DFT results

With r2SCAN+rVV10, we obtain for SnGe2As3 [C2/m] (at a temperature of 300 K) a median group velocity of heat-carrying phonons along the direction of highest thermal conductivity of 1.7 km s⁻¹ and a median heat-carrier lifetime in the most thermally conductive direction of 36 ps.
With DFT (r2SCAN), we obtain for LaCuMgS3 [P2_1/m] (at a temperature of 300 K) a median group velocity of heat-carrying phonons along the direction of highest thermal conductivity of 1.9 km s⁻¹ and a median heat-carrier lifetime in the most thermally conductive direction of 5.1 ps.
With r2SCAN+U+rVV10, we obtain for MoBr3 [P63/mcm] (at 600 K) a median heat-carrier speed in the least thermally conductive direction of 0.92 km s⁻¹ and a κ-weighted median phonon lifetime for transport along the least conductive direction of 5.1 ps.
Calculations on ilmenite KSbO3 (at a temperature of 600 K) with DFT (r2SCAN) yield a median heat-carrier speed in the least thermally conductive direction of 1.9 km s⁻¹ and a κ-weighted median phonon lifetime for transport along the least conductive direction of 6.4 ps.
With r2SCAN+U+rVV10, we obtain for TiBr2 [P-3m1] (at a temperature of 300 K) a median group velocity of heat-carrying phonons along the direction of highest thermal conductivity of 1.6 km s⁻¹ and a median heat-carrier lifetime in the most thermally conductive direction of 12 ps.
Calculations on VO2F [Pnma] (at a temperature of 300 K) with r2SCAN+rVV10 yield a median heat-carrier speed in the least thermally conductive direction of 1.7 km s⁻¹ and a κ-weighted median phonon lifetime for transport along the least conductive direction of 6.0 ps.
Calculations on La4N2Te2Se [C2/m] (at a temperature of 300 K) with r2SCAN+rVV10 yield a median group velocity of heat-carrying phonons along the direction of highest thermal conductivity of 1.5 km s⁻¹ and a median heat-carrier lifetime in the most thermally conductive direction of 8.7 ps.
With DFT (r2SCAN), we obtain for CaNb2O6 [C2/m] (at a temperature of 600 K) a median heat-carrier speed in the least thermally conductive direction of 2.0 km s⁻¹ and a κ-weighted median phonon lifetime for transport along the least conductive direction of 3.1 ps.
With DFT (r2SCAN), we obtain for K2LiCoH6 [P-3m1] (at a temperature of 300 K) a median heat-carrier speed in the least thermally conductive direction of 1.8 km s⁻¹ and a κ-weighted median phonon lifetime for transport along the least conductive direction of 8.7 ps.
With r2SCAN+U, we obtain for CuMn(PO4)2 [P2_1/m] (at a temperature of 600 K) a median group velocity of heat-carrying phonons along the direction of highest thermal conductivity of 2.2 km s⁻¹ and a median heat-carrier lifetime in the most thermally conductive direction of 0.63 ps.
Calculations on AgPd2S3 [P-3m1] (at a temperature of 600 K) with DFT (r2SCAN) yield a median heat-carrier speed in the least thermally conductive direction of 1.0 km s⁻¹ and a κ-weighted median phonon lifetime for transport along the least conductive direction of 3.5 ps.
Calculations on KFe2S3 [Cmcm] (at a temperature of 300 K) with DFT (r2SCAN) yield a median heat-carrier speed in the least thermally conductive direction of 1.3 km s⁻¹ and a κ-weighted median phonon lifetime for transport along the least conductive direction of 6.8 ps.